Calculated properties

Q: What does r2SCAN+rVV10 give for Cs₃Y₂HfS₆ in C2/m?
A: The formation energy is -2.00 eV/atom.

Q: What does r2SCAN+rVV10 give for HgH₄TeO₆ in Pna2₁?
A: The formation energy is -0.99 eV/atom.

Q: What does r²SCAN give for InGa3Sn3 in P63/m?
A: The formation energy is 0.20 eV/atom.

Q: What does r2SCAN+rVV10 give for C₂H₂AgClN₂S₂ in P2₁2₁2₁?
A: The formation energy is -0.06 eV/atom.

Q: What does r2SCAN+rVV10 give for BaPtBr₅ in C2/c?
A: The formation energy is -1.25 eV/atom.

Q: What does r2SCAN+U give for Mn₂Fe₃Cr(PO₄)₆ in P1?
A: The formation energy is -2.24 eV/atom.

Task: estimate the r2SCAN+rVV10 result for TlNbOCl4 in Pbca.
Answer: formation energy -1.79 eV/atom

Q: What does r2SCAN+rVV10 give for BaYAuSe₃ in P2₁/m?
A: The formation energy is -1.74 eV/atom.